Computed values

Calculations on SiF3 adsorbed on the Ru/Si-terminated (110) facet of RuSi with CsCl-type structure at an Si precoverage of 14.4 per nm² (0.97 nm² surface supercell) with optB88-vdW//rev-vdW-DF2 (remark: the same calculation in rev-vdW-DF2 missed its lab check on clean surfaces) yield a formation energy referenced to gas-phase HF, SiH4 and H2 of -4.51 eV and an adsorption energy penalty vs. the clean surface (positive = weaker binding) of 0.50 eV.
With r²SCAN, we obtain for substitutional F on the O site in amorphous In-Zn-O (In:Zn = 1:2) (O site with nearest neighbors before doping at 1.92, 1.99, 2.08 Å (Zn) and 2.10 Å (In), EC − EF = 0, energies referred to ½F2 and ½O2) (remark: a learned potential made the glass; not checked against measurements; one site in one model) a formation energy in charge state +1 of -1.48 eV.
With r2SCAN+rVV10//rev-vdW-DF2, we obtain for RuCp adsorbed on Al-terminated RuAl(100) precovered with 7.4 Al per nm² (1.07 nm² surface supercell) (remark: the same calculation in rev-vdW-DF2 missed its lab check on clean surfaces) an E_form (ref. Ru(s), CH4(g), H2(g)) of 3.97 eV and an adsorption energy penalty vs. the clean surface (positive = weaker binding) of -1.63 eV.
Calculations on CHC on Al-terminated Ni2Al3(10-11) with RPBE//rev-vdW-DF2 (remark: the same calculation in rev-vdW-DF2 missed its lab check) yield an energy of formation from CH4(g) and H2(g) of 3.24 eV.
With optB88-vdW//rev-vdW-DF2, we obtain for CH3O adsorbed on the (0001) surface of Ru precovered with 3.1 Me-amd per nm² (1.59 nm² cell, Me-amd: N,N'-dimethylacetamidinate) (remark: the same calculation in rev-vdW-DF2 missed its lab check on clean surfaces) a formation energy referenced to gas-phase CH4, H2O and H2 of 1.01 eV.
Calculations on CH2C(C)CH2 on the Al-terminated (110) surface of D0₂₃ ZrAl3 with rev-vdW-DF2 (remark: this method missed its lab check) yield an energy of formation from CH4(g) and H2(g) of 4.03 eV.
Calculations on SiH2F on Si-terminated ZrSi2(021) (cell axes c < a < b) with RPBE//rev-vdW-DF2 (remark: the same calculation in rev-vdW-DF2 missed its lab check) yield a formation energy referenced to gas-phase HF, SiH4 and H2 of -1.56 eV.
Calculations on Rh(100) with adsorbed cyclo-C(CH2CH3)CH2CH2CH2CH2 with rev-vdW-DF2 (remark: this method missed its lab check) yield an energy of formation from CH4(g) and H2(g) of 4.32 eV.
With r2SCAN+rVV10//rev-vdW-DF2, we obtain for Co(CO)2 adsorbed on (110)-oriented, Al/Co-terminated CoAl after prior adsorption of 6.6 Al(CH3) per nm² (0.91 nm² surface supercell) (remark: the same calculation in rev-vdW-DF2 missed its lab check on clean surfaces; the layer rearranges into a higher form than its reference, and a lower one may exist; an adsorbed state may be short-lived; the slab's lower magnetic state isn't used) a ΔEf [Co(s), CH4(g), H2O(g), H2(g) reference] of 3.03 eV.
Calculations on the Rh-precovered (15.8 adatoms/nm²) mixed Al/Rh termination of RhAl(110) with one H adatom added (1.01 nm² surface supercell) with r2SCAN+rVV10//rev-vdW-DF2 (remark: the same calculation in rev-vdW-DF2 missed its lab check on clean surfaces) yield a formation energy with H2(g) as the reference state of -0.77 eV and an adsorption energy penalty vs. the clean surface (positive = weaker binding) of -0.17 eV.
With r2SCAN+rVV10//rev-vdW-DF2, we obtain for COOH adsorbed on Ir(211) precovered with 1.6 hfac per nm² (1.82 nm² cell, hfac: hexafluoroacetylacetonate) (remark: the same calculation in rev-vdW-DF2 missed its lab check on clean surfaces) a formation energy referenced to gas-phase H2O, CH4 and H2 of 0.50 eV.
With r2SCAN+rVV10//rev-vdW-DF2, we obtain for SiHCl2 adsorbed on Si-terminated NbSi2(10-12) precovered with 5.2 I per nm² (1.53 nm² cell) (remark: the same calculation in rev-vdW-DF2 missed its lab check on clean surfaces) a formation energy referenced to gas-phase HCl, SiH4 and H2 of -2.23 eV and an adsorption energy penalty vs. the clean surface (positive = weaker binding) of 0.34 eV.
With HISS, we obtain for H_i near the interfaces of HfO2 with a SiO2 interlayer on Si(001) (4.8 Å into the amorphous HfO2 from interface 2, the first interface of SiO2 with HfO2, bonded to 1 O at charge +1, bonded to 3 Hf at charge -1, Fermi level at the VBM of Si, against H2 molecules) (remark: one site in one model; the H stays a proton, with its electrons on the stack's own atoms; not checked against measurements) a defect formation energy in charge state 0 of 1.84 eV.
Calculations on an H at an O vacancy site in amorphous Sn Zn oxide with Sn and Zn in the atomic ratio 1:1 (mean over sites, Fermi level at the conduction band minimum, against ½O2 and ½H2) with DD-PBE0 (remark: a learned potential made the glass; not checked against measurements; some of its traps are shallow in r2SCAN, and may ionise in a larger cell) yield a formation energy in charge state -1 of 3.72 eV.
Calculations on Si adsorbed at the Ni termination of δ-Ni2Si(100) (b < a < c axis convention) in the presence of 3.8 pre-adsorbed SiCl per nm² (1.05 nm² surface supercell) with optB88-vdW//rev-vdW-DF2 (remark: the same calculation in rev-vdW-DF2 missed its lab check on clean surfaces) yield an energy of formation from SiH4(g) and H2(g) of -0.58 eV.
Calculations on Al(Me-amd) adsorbed on Al/Cu-terminated η2-CuAl(001) (axes b < c < a) (Me-amd: N,N'-dimethylacetamidinate) with rev-vdW-DF2 (remark: this method missed its lab check) yield a ΔEf [Al(s), CH4(g), NH3(g), H2(g) reference] of 2.65 eV.